First-principles data

scalar-relativistic MP2 predicts that a single gas-phase pair of neutral H and Bi atoms (lowest electronic state found, head-on collision, vs. center-of-mass energy) (remark: not checked against measurements) has a closest-approach distance at 300 eV of 0.3904 Å, a closest-approach distance at 1000 eV of 0.232 Å and a closest-approach distance at 3000 eV of 0.1348 Å.